We ran hybrid DFT (HSE06) on Ge substituting for Ga (9-fold site) in CaCo2Ga3 in Cmcm (1 in 12) and found that its energy of substitution is -0.07 eV.